First-principles data

formula & space group & system & theory & remark & isotropic ²⁷Al hyperfine coupling a [MHz] & axial ²⁷Al hyperfine coupling b (A∥ = a + 2b) [MHz] \\
\hline
h-BN & P63/mmc & Al on B's site next to Be on B's site, at the measured lattice, charge 0, spin 1/2, about C1 symmetry, nucleus: Al with 4 N at 1.75 to 2.03 Å, part of the defect, 1.79 Å from the atom with the most spin & PBEsol on HSE06 geometries & the isotropic part lacks core polarization & -26.1 & 4.35 \\
wurtzite aluminium nitride & P6$_3$mc, #186 & Al-site Mn (Mn$_\text{Al}$), charge +2, spin 1, about C3v symmetry, nucleus: Al with 4 N at 1.86 to 1.98 Å, 3.15 Å from the atom with the most spin, mean of 6 alike & DD-PBE0 on HSE06 geometries & the isotropic part lacks core polarization & 7.51 & 1.00 \\
alpha-Al2O3 & R-3c & Ga on Al's site next to La on Al's site, charge +2, spin 1, about C1 symmetry, nucleus: Al with 6 O at 1.78 to 2.24 Å, 6.63 Å from the atom with the most spin & DD-PBE0 on HSE06 geometries & the isotropic part lacks core polarization & -11.1 & -0.18 \\